Simulation summary

According to HSE06 hybrid DFT, Li4P2O7 (P-1) has a net magnetic moment of 0.00 μB per atom.